First-principles data

Compound	Symmetry	System	Method	Mean tensile surface stress (τ_11 + τ_22)/2 [N/m]
NaCl-type ZrAs	-	(110) facet, top layer half a plane of ZrAs, then ZrAs	r2SCAN meta-GGA	1.6
Ni2SrSb2	I4/mmm	(101) facet, top layer half a plane of Sr, then Ni	r2SCAN meta-GGA	0.9
W2C	Pnnm	(010) facet, top layer W, then C	r2SCAN meta-GGA	2.3
YBO2Te	Cmc2_1	(100) facet, top layer YBO2Te, then YBO2Te	r2SCAN meta-GGA	0.4